Crystal  Case  Method  Remark  Result
a-SiO2 with F at an areal density of 4.1 × 10¹⁴ cm⁻²  etch step (*O)3SiF + HF(g) → (*O)2SiF2 + *OH (HF breaking the Si-O back bond), at the silicon atom that originally has one 1.56 Å Si-F bond and 1.61, 1.62 and 1.64 Å Si-O bonds, losing the 1.64 Å bond, 1.45 nm² per cell  r2SCAN+rVV10  one patch of a glass that a learned potential made; one site of one small amorphous model; the surface is metastable, as it has a lower form  ΔE_ZPE, adsorbed reactant to TS -0.06 eV; ΔE_ZPE of the transition state vs. separated reactants 0.00 eV; ZPE correction to the reactant adsorption energy 0.07 eV; ZPE correction to the reaction energy (separated reactants → product) 0.07 eV
Σ9(221)[1-10] STGB in CsCl-type NiAl with Mo substituted for Al  with 1.35 solute atoms per square nanometre  PBEsol  not checked against measurements; a lower structure may exist  segregation energy relative to the equivalent site in bulk NiAl (negative if bound), most stable site -0.82 eV
gas-phase dissociative electron attachment e⁻ + MgCl(NEtMe) → MgCl + NEtMe⁻  -  PBE0-D3(BJ)//ωB97X-D3(BJ)  not checked against measurements  E_th (thermochemical, 0 K) 2.23 eV
gas-phase dissociation Si(tBu)F3 → Si(tBu)F2 + F  -  CCSD(T)//ωB97X-D3(BJ)  not checked against measurements  bond cleavage energy at 0 K 7.07 eV
AlN (wurtzite), Si content 6.25% of cation sites, compensating cation vacancies 2.08% of cation sites  -1% biaxially strained (0001) film, disorder represented by a single Al44Si3N48 SQS, concerted polarization flip through the flat-layered hexagonal structure  LDA  the same calculation in r2SCAN+rVV10 missed its lab check; real films switch at far lower fields  ideal coercive field from the steepest point of the switching energy profile, forward 39.3 MV/cm; backward intrinsic coercive field (maximum-slope estimate from the switching path) 39.4 MV/cm
Mn on Si sites at the (211) twin boundary in C11b MoSi2  solute coverage of one atom per 0.85 nm²  PBEsol  not checked against measurements  free-surface minus interface segregation energy per solute atom (Rice-Wang, negative = embrittling), with the solute at its as-cleaved surface site 0.51 eV
α-GaN  pair made of Ga-site Mn and Ga-site B, charge 0, spin 2, about C1 symmetry, nucleus: Ga with 4 N at 1.92 to 1.95 Å, 3.2 Å from the atom with the most spin  HSE06  -  ⁶⁹Ga quadrupole coupling constant 1.39 MHz; EFG asymmetry parameter η 0.13; site spin magnetisation (Voronoi-cell integration) 0.009 electrons; spin-up minus spin-down s occupation in the atom's PAW sphere 0.003 electrons; spin-up minus spin-down p occupation in the atom's PAW sphere 0.004 electrons; d-projected spin magnetization within the atom's PAW sphere 0.002 electrons
host N atom near the interface of Si3N4 on Si(001)  2.3 Å into the amorphous Si3N4 from interface 2, total charge +1, reaction: H in a bond of the channel → H on the interface's N  r²SCAN  one path at one site in one model; only H's modes are counted; not checked against measurements  change in forward barrier height due to zero-point energy, for hydrogen -0.090 eV; zero-point correction to the forward migration or reaction barrier for ²H -0.064 eV; ZPVE correction to the reverse reaction barrier with H -0.198 eV; ΔZPE of the reverse barrier with deuterium -0.140 eV; zero-point energy correction to the reaction energy, with hydrogen 0.107 eV; ΔE_ZPE (reaction, D) 0.076 eV